First-principles data

Calculations on wurtzite AlN with In on 25% of the cation sites (stress-free, one quasi-random Al36In12N48 cell) with hybrid DFT (HSE06) (remark: the same calculation in r2SCAN+rVV10 missed its lab check) yield an electromechanical coupling kt² of 5.5 %.
Calculations on wurtzite Ga0.75Sc0.25N with Al on 25% of the cation sites (stress-free, one quasi-random Ga24Sc12Al12N48 cell) with hybrid DFT (HSE06) (remark: not checked against measurements) yield an electromechanical coupling kt² of 9.4 %.